DFT results

Task: estimate the r2SCAN result for the As-H pair (As(N)–H(i)) in gallium nitride (q = +1, point group Cs).
Answer: H–N bond length at the defect (72-site supercell, single k-point) 1.032 angstrom and total magnetic moment (spin contribution) 0 μ_B

Task: estimate the PBEsol at r2SCAN's lattice result for Ge on Si's site next to interstitial H in β-Si3N4 in P63/m (charge -1, Cs symmetry).
Answer: length of the defect's H-N bond 1.026 angstrom and H···A distance (A = nearest acceptor faced by the defect H, here N) 2.238 angstrom

Task: estimate the HSE06 at r2SCAN's lattice result for the N-H pair (N(Se)–H(i)) in zinc selenide (charge state 0, C_3v symmetry).
Answer: H–N bond length at the defect (64-site supercell, single k-point) 1.020 angstrom

Q: What does HSE06 at r2SCAN's lattice give for the Li-H pair (Li(Al)–H(i)) in aluminum nitride (net charge 0, Cs with pseudo-C3v symmetry)?
A: The length of the defect's H-N bond is 1.014 angstrom, the H···A distance (A = nearest acceptor faced by the defect H, here N) is 2.513 angstrom and the length of the defect's Li-H bond is 1.831 angstrom.